Relaxed structures from a DFT study of interstitial Si at the C core of the Frank partial of vacancy type in SiC (P63mc)

They can include metastable forms and reference structures, such as a clean host or a free molecule. Learned potentials proposed many of the starting structures, and made any amorphous part.

The defect in the dipole's cell (C360Si361, charge +1, net moment 1 μB), relaxed in r2SCAN:
721
Lattice="15.9459 -19.0004 0.0069 16.0182 19.0004 0.1043 0 0 12.3107" pbc="T T T"
C 15.937 -9.074 0.033
C 14.199 -6.493 0.046
C 10.729 -3.763 0.04
Si 21.262 -10.87 0.051
C 21.251 -8.986 0.056
Si 19.472 -8.428 0.052
Si 24.798 -8.03 0.065
C 19.481 -6.541 0.071
Si 15.985 -5.931 0.065
Si 21.236 -5.859 0.075
C 16.034 -4.06 0.097
C 21.254 -3.995 0.093
Si 12.561 -3.35 0.087
Si 17.798 -3.436 0.105
C 17.876 -1.563 0.143
Si 16.138 -0.936 0.15
Si 21.36 -0.912 0.147
C 9.003 3.004 0.08
C 14.291 3.411 0.148
C 19.491 3.421 0.15
Si 10.752 3.81 0.133
Si 21.248 3.987 0.143
Si 16.033 4.058 0.143
C 10.698 5.646 0.106
Si 7.114 5.773 0.069
C 21.274 5.848 0.105
C 16.009 5.93 0.117
Si 12.466 6.397 0.111
Si 17.77 6.57 0.111
C 7.126 7.673 0.066
C 12.471 8.268 0.093
C 17.766 8.461 0.089
Si 10.662 8.697 0.084
Si 15.992 9.08 0.089
C 10.664 10.574 0.066
C 12.703 -1.516 0.154
Si 10.998 -0.886 0.199
C 10.964 0.911 0.23
C 16.12 0.93 0.18
Si 14.386 1.551 0.188
Si 19.539 1.551 0.214
C 21.275 0.917 0.298
C 7.664 0.221 0.477
C 25.259 0.461 1.348
C 7.999 -3.324 1.429
Si 4.457 -2.307 1.442
C 4.433 -0.323 1.406
Si 0.778 0.327 1.443
C 16.778 -16.75 1.488
C 18.616 -14.191 1.539
C 13.232 -14.039 1.509
Si 15.029 -13.488 1.524
C 15.042 -11.571 1.55
C 9.729 -11.106 1.521
Si 13.286 -10.828 1.54
C 7.943 -8.399 1.504
Si 11.517 -8.163 1.54
C 6.158 -5.691 1.485
Si 7.963 -5.25 1.47
C 2.627 -2.898 1.453
Si 24.229 -1.101 1.539
C 30.888 -0.305 1.548
Si 27.184 0.531 1.484
Si 2.654 2.889 1.5
Si 20.399 -13.497 1.569
C 20.4 -11.573 1.583
Si 18.605 -10.988 1.571
C 18.598 -9.09 1.585
C 13.268 -8.937 1.555
C 23.924 -8.734 1.603
Si 16.83 -8.455 1.579
Si 22.117 -8.295 1.6
C 16.846 -6.566 1.601
C 22.118 -6.429 1.611
C 11.524 -6.283 1.556
Si 18.611 -5.933 1.612
Si 13.342 -5.841 1.587
Si 23.866 -5.704 1.602
C 18.649 -4.061 1.637
C 13.4 -3.988 1.628
C 23.845 -3.885 1.598
Si 15.185 -3.42 1.64
Si 20.399 -3.401 1.639
Si 9.86 -3.122 1.595
Si 25.498 -2.972 1.594
C 29.109 -2.931 1.571
Si 6.174 0.451 1.557
C 6.279 2.41 1.613
C 27.364 2.519 1.569
Si 29.184 3.026 1.585
Si 23.876 3.797 1.578
C 8.024 5.25 1.623
C 23.931 5.643 1.59
Si 25.752 5.997 1.605
Si 9.779 6.125 1.644
Si 20.414 6.504 1.642
C 9.796 8.001 1.627
Si 7.98 8.392 1.609
C 15.123 8.425 1.632
C 20.415 8.385 1.621
Si 23.992 8.711 1.61
Si 13.332 8.953 1.629
Si 18.653 9.071 1.623
C 13.32 10.849 1.608
C 18.638 10.968 1.604
Si 11.511 11.307 1.603
Si 22.199 11.398 1.605
Si 16.856 11.632 1.605
C 11.496 13.22 1.591
C 16.838 13.556 1.586
Si 13.217 14.092 1.584
Si 18.634 14.169 1.583
Si 14.968 16.756 1.562
C 15.274 -1.553 1.684
C 20.492 -1.541 1.679
C 10.069 -1.332 1.742
Si 13.547 -0.92 1.703
Si 18.734 -0.936 1.686
C 13.53 0.927 1.72
C 18.694 0.928 1.741
Si 16.958 1.563 1.716
C 11.665 3.334 1.683
Si 8.034 3.351 1.652
C 16.894 3.438 1.684
C 22.091 3.358 1.687
Si 13.409 3.996 1.681
Si 18.641 4.055 1.683
C 13.37 5.847 1.655
C 18.639 5.93 1.654
Si 15.127 6.54 1.652
Si 11.783 1.517 1.758
Si 22.168 1.514 1.875
Si 8.524 -0.355 2.012
Si 24.478 1.274 2.834
C 6.931 -0.686 2.887
C 14.036 -16.692 3.016
Si 15.866 -16.096 3.032
Si 8.845 -7.866 3.043
C 8.831 -5.966 3.024
Si 5.276 -4.997 3.018
C 5.271 -3.085 2.99
Si 7.065 -2.596 2.957
C 1.689 -0.324 2.984
C 28.057 -0.27 3.047
Si 3.506 0.319 2.981
C 3.56 2.256 3.046
C 15.911 -14.171 3.061
Si 17.708 -13.548 3.081
Si 12.38 -13.301 3.051
C 17.717 -11.631 3.104
C 12.383 -11.389 3.075
Si 15.941 -10.968 3.094
Si 21.259 -10.869 3.132
Si 10.636 -10.579 3.063
C 15.936 -9.074 3.111
C 21.251 -8.985 3.134
C 10.6 -8.688 3.072
Si 14.18 -8.371 3.101
Si 19.472 -8.427 3.13
Si 24.799 -8.03 3.143
C 14.199 -6.493 3.123
C 19.482 -6.541 3.148
C 24.8 -6.162 3.14
Si 15.985 -5.931 3.141
Si 10.666 -5.607 3.102
Si 26.521 -5.262 3.136
Si 22.993 -3.312 3.136
C 26.493 -3.334 3.13
Si 28.157 -2.331 3.105
C 23.157 -1.416 3.109
Si 29.954 0.356 3.084
Si 5.355 2.997 3.114
C 24.696 3.091 3.096
Si 26.541 3.322 3.117
C 5.362 4.928 3.123
C 26.6 5.243 3.141
Si 23.073 6.323 3.14
C 7.125 7.675 3.148
C 23.074 8.196 3.147
C 10.664 10.573 3.144
C 21.298 10.836 3.146
C 15.973 10.981 3.147
Si 14.174 11.557 3.144
Si 19.525 11.567 3.145
C 14.145 13.496 3.126
C 19.501 13.476 3.127
Si 15.924 14.186 3.123
C 15.897 16.116 3.104
Si 17.716 16.747 3.098
Si 21.237 -5.859 3.152
C 16.034 -4.06 3.172
C 21.255 -3.995 3.169
C 10.717 -3.752 3.154
Si 17.798 -3.436 3.181
Si 12.553 -3.348 3.174
C 17.874 -1.563 3.218
Si 16.135 -0.935 3.223
Si 21.361 -0.912 3.223
C 16.114 0.93 3.248
C 9.001 2.959 3.215
C 14.289 3.411 3.222
C 19.491 3.421 3.226
Si 10.743 3.788 3.224
Si 21.248 3.987 3.221
Si 16.031 4.057 3.218
C 10.695 5.633 3.189
Si 7.108 5.777 3.157
C 21.274 5.847 3.183
C 16.009 5.93 3.195
Si 12.464 6.392 3.191
Si 17.77 6.569 3.189
C 12.47 8.265 3.171
C 17.767 8.461 3.168
Si 10.661 8.695 3.164
Si 21.318 8.946 3.157
Si 15.992 9.079 3.167
C 12.692 -1.516 3.251
Si 10.985 -0.873 3.289
C 11.033 0.919 3.333
Si 14.377 1.55 3.253
Si 19.54 1.551 3.289
C 21.276 0.917 3.374
Si 9.228 1.151 3.498
Si 6.245 0.18 4.419
C 25.259 0.461 4.426
Si 7.962 -5.248 4.547
C 7.977 -3.338 4.497
C 2.601 -2.916 4.54
Si 4.416 -2.334 4.523
C 4.417 -0.371 4.493
Si 0.764 0.325 4.531
C 16.768 -16.751 4.572
C 18.608 -14.188 4.622
C 13.231 -14.04 4.587
Si 15.028 -13.488 4.603
C 15.042 -11.571 4.627
C 9.729 -11.107 4.598
Si 13.285 -10.829 4.618
C 13.268 -8.938 4.633
C 7.942 -8.399 4.581
Si 11.517 -8.164 4.618
C 11.528 -6.285 4.635
C 6.155 -5.693 4.561
C 29.107 -2.932 4.65
Si 24.229 -1.101 4.617
C 30.88 -0.307 4.631
Si 27.184 0.531 4.563
C 6.325 2.304 4.599
C 27.363 2.519 4.647
Si 2.641 2.89 4.584
Si 14.965 16.754 4.642
Si 20.389 -13.482 4.658
C 20.395 -11.564 4.67
Si 18.601 -10.984 4.651
C 18.596 -9.088 4.663
C 23.924 -8.735 4.682
Si 16.829 -8.454 4.656
Si 22.117 -8.295 4.678
C 16.847 -6.566 4.676
C 22.118 -6.429 4.689
Si 18.612 -5.933 4.688
Si 13.345 -5.842 4.663
Si 23.866 -5.704 4.68
C 18.65 -4.061 4.713
C 13.405 -3.991 4.704
C 23.845 -3.885 4.676
Si 15.19 -3.422 4.717
Si 20.4 -3.401 4.715
Si 9.804 -3.028 4.673
Si 25.498 -2.972 4.672
Si 29.183 3.025 4.664
Si 8.02 3.345 4.727
Si 23.875 3.796 4.656
C 8.018 5.247 4.708
C 23.931 5.642 4.668
C 13.373 5.846 4.733
C 18.639 5.929 4.732
Si 25.752 5.996 4.683
Si 9.775 6.117 4.723
Si 15.128 6.54 4.73
Si 20.414 6.503 4.72
C 9.796 7.995 4.706
Si 7.98 8.391 4.688
C 15.123 8.425 4.71
C 20.415 8.385 4.7
Si 23.992 8.712 4.688
Si 13.331 8.949 4.707
Si 18.653 9.07 4.705
C 13.32 10.847 4.687
C 18.636 10.966 4.69
Si 11.511 11.306 4.681
Si 22.197 11.398 4.684
Si 16.853 11.629 4.685
C 11.496 13.219 4.669
C 16.831 13.549 4.668
Si 13.215 14.091 4.662
Si 18.624 14.158 4.663
C 15.283 -1.556 4.761
C 20.494 -1.542 4.755
Si 13.559 -0.919 4.78
Si 18.737 -0.936 4.759
C 13.57 0.925 4.807
C 18.695 0.928 4.814
Si 11.838 1.512 4.846
Si 16.959 1.563 4.788
C 11.682 3.326 4.765
C 16.894 3.439 4.759
C 22.09 3.358 4.764
Si 13.415 3.996 4.759
Si 18.641 4.054 4.76
C 9.932 -1.182 4.855
Si 22.166 1.513 4.953
C 8.76 -0.074 5.135
C 7.276 -0.551 5.745
Si 24.477 1.274 5.912
Si 7.172 -2.521 5.997
Si 3.523 0.304 6.045
C 14.034 -16.692 6.097
Si 15.863 -16.096 6.113
C 15.908 -14.171 6.141
Si 12.379 -13.302 6.129
Si 10.635 -10.581 6.14
C 10.6 -8.691 6.148
Si 8.848 -7.866 6.118
C 8.837 -5.966 6.095
Si 5.308 -4.962 6.093
C 5.338 -3.013 6.062
C 1.693 -0.327 6.064
C 28.056 -0.27 6.127
C 3.572 2.241 6.111
Si 5.389 2.924 6.14
Si 17.704 -13.549 6.16
C 17.714 -11.631 6.183
C 12.383 -11.389 6.152
Si 15.94 -10.969 6.172
Si 21.259 -10.867 6.212
C 15.937 -9.074 6.188
C 21.252 -8.984 6.214
Si 14.181 -8.373 6.177
Si 19.472 -8.426 6.208
Si 24.799 -8.03 6.221
C 14.204 -6.495 6.197
C 19.482 -6.541 6.226
C 24.801 -6.161 6.218
Si 15.988 -5.932 6.217
Si 21.237 -5.859 6.23
Si 10.666 -5.588 6.165
Si 26.522 -5.262 6.215
C 16.04 -4.062 6.247
C 21.255 -3.994 6.247
C 10.712 -3.717 6.204
Si 12.556 -3.345 6.241
Si 22.992 -3.312 6.214
C 26.493 -3.334 6.208
Si 28.156 -2.331 6.184
C 23.156 -1.416 6.187
Si 29.952 0.356 6.166
C 24.695 3.091 6.174
Si 26.541 3.321 6.195
C 5.373 4.888 6.18
C 26.599 5.242 6.218
Si 7.106 5.77 6.232
Si 23.072 6.322 6.218
C 7.123 7.672 6.227
C 23.074 8.196 6.225
C 12.468 8.26 6.249
C 17.767 8.46 6.247
Si 10.661 8.693 6.241
Si 21.319 8.947 6.236
Si 15.992 9.079 6.246
C 10.664 10.571 6.222
C 21.301 10.837 6.226
C 15.972 10.981 6.228
Si 14.174 11.556 6.222
Si 19.535 11.578 6.223
C 14.144 13.496 6.205
C 19.524 13.5 6.204
Si 15.923 14.186 6.203
C 15.894 16.115 6.186
Si 17.711 16.746 6.181
Si 17.803 -3.437 6.257
C 17.885 -1.565 6.293
C 12.696 -1.516 6.319
Si 16.15 -0.936 6.296
Si 21.36 -0.912 6.301
C 16.134 0.929 6.327
Si 14.405 1.553 6.332
C 8.992 2.876 6.273
C 14.298 3.412 6.3
C 19.49 3.42 6.304
Si 10.74 3.76 6.294
Si 21.247 3.987 6.298
Si 16.037 4.059 6.296
C 10.689 5.614 6.265
C 21.274 5.847 6.261
C 16.011 5.931 6.273
Si 12.461 6.384 6.267
Si 17.772 6.57 6.268
Si 10.988 -0.873 6.356
C 11.057 0.918 6.412
Si 19.538 1.551 6.367
C 21.274 0.916 6.452
Si 9.244 1.04 6.521
Si 6.348 0.234 7.385
C 4.489 -0.356 7.532
C 25.258 0.461 7.504
C 16.777 -16.751 7.648
C 6.168 -5.684 7.637
Si 7.976 -5.247 7.616
C 8.009 -3.338 7.557
C 2.626 -2.903 7.614
Si 4.453 -2.311 7.591
Si 0.778 0.325 7.608
Si 27.182 0.531 7.642
C 18.612 -14.195 7.696
C 13.23 -14.04 7.665
Si 15.027 -13.488 7.681
Si 20.398 -13.507 7.723
C 15.041 -11.571 7.705
C 20.398 -11.579 7.742
C 9.729 -11.108 7.675
Si 18.604 -10.989 7.727
Si 13.285 -10.828 7.695
C 18.598 -9.091 7.741
C 13.269 -8.937 7.709
Si 16.83 -8.456 7.734
C 7.944 -8.4 7.656
Si 11.519 -8.163 7.689
C 11.531 -6.282 7.698
Si 13.35 -5.844 7.735
Si 9.829 -3.035 7.746
Si 25.498 -2.972 7.75
C 29.108 -2.931 7.729
Si 24.228 -1.101 7.695
C 30.887 -0.305 7.711
C 6.349 2.294 7.663
C 27.362 2.519 7.725
Si 2.656 2.883 7.654
Si 29.182 3.026 7.742
Si 23.875 3.796 7.733
C 23.93 5.642 7.746
C 11.496 13.22 7.747
C 16.84 13.556 7.744
Si 13.216 14.092 7.741
Si 18.637 14.17 7.739
Si 14.967 16.756 7.722
C 23.925 -8.734 7.759
Si 22.118 -8.294 7.756
C 16.847 -6.567 7.755
C 22.118 -6.429 7.767
Si 18.612 -5.933 7.767
Si 23.866 -5.703 7.757
C 18.65 -4.061 7.792
C 13.414 -3.994 7.769
C 23.844 -3.885 7.754
Si 15.197 -3.423 7.788
Si 20.4 -3.401 7.794
C 15.302 -1.558 7.828
C 20.495 -1.542 7.834
Si 13.587 -0.919 7.839
Si 18.738 -0.937 7.839
Si 8.031 3.323 7.78
C 11.689 3.328 7.84
C 16.895 3.438 7.839
C 22.09 3.357 7.842
Si 13.421 3.999 7.835
Si 18.642 4.054 7.839
C 8.026 5.23 7.776
C 13.375 5.847 7.81
C 18.64 5.929 7.81
Si 25.751 5.996 7.76
Si 9.777 6.111 7.795
Si 15.129 6.541 7.808
Si 20.414 6.504 7.798
C 9.796 7.991 7.781
Si 7.981 8.392 7.762
C 15.123 8.425 7.788
C 20.416 8.386 7.778
Si 23.992 8.711 7.764
Si 13.331 8.948 7.784
Si 18.655 9.074 7.781
C 13.319 10.846 7.765
C 18.64 10.973 7.765
Si 11.512 11.307 7.758
Si 22.202 11.403 7.76
Si 16.857 11.633 7.762
C 9.956 -1.192 7.929
C 13.593 0.925 7.877
C 18.697 0.927 7.896
Si 11.868 1.518 7.908
Si 16.962 1.562 7.871
Si 22.165 1.513 8.031
C 8.774 -0.117 8.168
C 7.298 -0.581 8.725
Si 7.191 -2.542 9.044
Si 24.477 1.274 8.99
C 5.355 -3.01 9.135
C 1.728 -0.322 9.136
Si 3.578 0.309 9.108
C 14.037 -16.691 9.173
Si 15.868 -16.095 9.188
C 15.911 -14.171 9.217
Si 17.708 -13.55 9.235
Si 12.379 -13.302 9.207
C 12.383 -11.389 9.23
Si 15.941 -10.969 9.249
Si 10.637 -10.581 9.216
C 10.604 -8.692 9.223
Si 8.852 -7.873 9.192
C 8.848 -5.979 9.164
Si 10.678 -5.605 9.232
Si 5.316 -4.96 9.17
C 28.057 -0.269 9.204
Si 29.954 0.357 9.242
C 3.59 2.241 9.185
Si 5.404 2.916 9.212
C 17.716 -11.633 9.259
Si 21.26 -10.87 9.284
C 15.937 -9.074 9.266
C 21.251 -8.985 9.29
Si 14.181 -8.372 9.255
Si 19.472 -8.427 9.285
Si 24.799 -8.03 9.298
C 14.201 -6.494 9.276
C 19.481 -6.541 9.304
C 24.8 -6.161 9.296
Si 15.987 -5.932 9.296
Si 21.236 -5.859 9.308
Si 26.521 -5.261 9.292
C 16.037 -4.061 9.327
C 21.254 -3.994 9.326
C 10.742 -3.743 9.263
Si 12.579 -3.356 9.31
Si 17.801 -3.437 9.336
Si 22.992 -3.312 9.292
C 26.493 -3.333 9.286
Si 28.156 -2.33 9.262
C 23.156 -1.416 9.266
C 9 2.876 9.344
C 24.695 3.091 9.252
Si 26.54 3.322 9.273
C 5.382 4.88 9.253
C 26.599 5.243 9.296
C 10.691 5.616 9.341
Si 7.107 5.777 9.293
C 21.274 5.847 9.338
Si 23.073 6.323 9.296
Si 12.464 6.386 9.344
Si 17.772 6.571 9.345
C 7.123 7.675 9.295
C 23.075 8.197 9.303
C 12.469 8.261 9.326
C 17.768 8.463 9.324
Si 10.661 8.695 9.316
Si 21.32 8.949 9.312
Si 15.993 9.081 9.323
C 10.664 10.573 9.299
C 21.303 10.84 9.302
C 15.975 10.984 9.304
Si 14.176 11.558 9.299
Si 19.538 11.582 9.3
C 14.148 13.498 9.282
C 19.531 13.504 9.281
Si 15.929 14.19 9.279
C 15.906 16.12 9.262
Si 17.73 16.751 9.256
C 17.881 -1.564 9.374
C 12.752 -1.529 9.373
Si 11.073 -0.884 9.391
Si 16.145 -0.937 9.377
Si 21.36 -0.912 9.38
C 16.129 0.928 9.412
Si 14.398 1.552 9.416
Si 19.539 1.551 9.447
C 14.296 3.411 9.38
C 19.491 3.42 9.383
Si 10.752 3.766 9.368
Si 21.248 3.987 9.377
Si 16.037 4.058 9.375
C 16.011 5.931 9.35
C 11.099 0.911 9.458
C 21.274 0.916 9.531
Si 9.309 1.051 9.503
Si 6.392 0.219 10.427
C 8.045 -3.383 10.604
C 4.532 -0.359 10.624
C 25.258 0.461 10.582
C 16.782 -16.749 10.721
C 13.231 -14.039 10.742
C 7.946 -8.397 10.734
C 6.172 -5.684 10.714
Si 7.988 -5.271 10.682
C 2.638 -2.898 10.691
Si 4.471 -2.311 10.668
Si 0.786 0.328 10.677
Si 27.183 0.532 10.718
Si 2.661 2.887 10.727
C 18.617 -14.194 10.77
Si 15.029 -13.488 10.758
Si 20.403 -13.506 10.797
C 15.042 -11.571 10.783
C 20.401 -11.579 10.816
C 9.73 -11.106 10.753
Si 18.605 -10.99 10.803
Si 13.286 -10.829 10.773
C 18.598 -9.092 10.818
C 13.27 -8.938 10.787
C 23.924 -8.735 10.836
Si 16.83 -8.456 10.812
Si 22.117 -8.295 10.832
Si 11.519 -8.167 10.768
C 16.846 -6.567 10.834
C 22.118 -6.429 10.844
C 11.53 -6.289 10.778
Si 18.611 -5.934 10.845
Si 13.347 -5.844 10.817
Si 23.866 -5.704 10.835
C 23.844 -3.885 10.832
Si 9.87 -3.085 10.797
Si 25.498 -2.972 10.827
C 29.11 -2.93 10.804
Si 24.228 -1.101 10.773
C 30.892 -0.303 10.782
C 6.369 2.294 10.753
C 27.363 2.519 10.802
Si 29.184 3.026 10.819
Si 8.027 3.376 10.837
Si 23.875 3.797 10.811
C 8.02 5.263 10.836
C 23.931 5.643 10.823
Si 25.752 5.997 10.838
Si 7.98 8.392 10.838
Si 23.993 8.713 10.843
C 13.32 10.848 10.841
C 18.642 10.975 10.842
Si 11.512 11.308 10.835
Si 22.202 11.403 10.838
Si 16.859 11.635 10.839
C 11.497 13.221 10.824
C 16.844 13.559 10.821
Si 13.217 14.093 10.817
Si 18.642 14.173 10.816
Si 14.971 16.758 10.796
C 18.648 -4.061 10.871
C 13.409 -3.991 10.856
Si 15.193 -3.423 10.871
Si 20.399 -3.401 10.873
C 15.292 -1.557 10.915
C 20.493 -1.542 10.913
C 10.083 -1.251 10.921
Si 13.572 -0.924 10.931
Si 18.735 -0.936 10.92
C 11.682 3.327 10.922
C 16.894 3.438 10.919
C 22.09 3.358 10.92
Si 13.419 3.998 10.914
Si 18.642 4.054 10.917
C 13.373 5.847 10.888
C 18.64 5.929 10.887
Si 9.779 6.125 10.868
Si 15.129 6.541 10.885
Si 20.414 6.504 10.875
C 9.796 8 10.856
C 15.123 8.426 10.865
C 20.416 8.386 10.855
Si 13.332 8.952 10.861
Si 18.655 9.075 10.858
C 8.937 -0.29 10.958
C 13.569 0.921 10.967
C 18.695 0.928 10.976
Si 11.84 1.513 10.996
Si 16.96 1.562 10.953
Si 22.166 1.513 11.109
C 7.602 -0.696 11.591
Si 7.244 -2.594 12.087
Si 24.477 1.274 12.067
C 14.039 -16.691 12.249
Si 5.321 -4.956 12.249
C 5.378 -2.989 12.212
C 1.718 -0.32 12.204
Si 3.558 0.324 12.182
Si 15.869 -16.095 12.263
C 15.912 -14.171 12.293
Si 17.71 -13.55 12.311
Si 12.38 -13.301 12.284
C 17.717 -11.633 12.336
C 12.383 -11.389 12.308
Si 15.941 -10.969 12.327
Si 10.636 -10.579 12.295
C 10.602 -8.688 12.303
Si 14.18 -8.372 12.334
Si 8.847 -7.869 12.276
C 8.836 -5.969 12.255
Si 10.673 -5.616 12.316
Si 28.157 -2.33 12.338
C 23.156 -1.416 12.343
C 28.059 -0.269 12.28
Si 29.957 0.357 12.316
Si 9.168 1.215 12.323
C 3.586 2.25 12.261
Si 5.397 2.931 12.307
C 24.696 3.092 12.329
C 5.384 4.888 12.332
C 15.904 16.121 12.337
Si 17.727 16.753 12.329
C 24.8 -6.161 12.373
Si 26.522 -5.261 12.369
Si 22.992 -3.312 12.369
C 26.494 -3.333 12.363
Si 26.541 3.322 12.35
C 26.6 5.243 12.374
Si 23.073 6.324 12.373
C 23.075 8.197 12.38
Si 21.32 8.948 12.39
C 21.303 10.838 12.378
C 15.974 10.983 12.38
Si 14.175 11.558 12.376
Si 19.539 11.582 12.378
C 14.148 13.499 12.358
C 19.534 13.509 12.359
Si 15.928 14.191 12.355
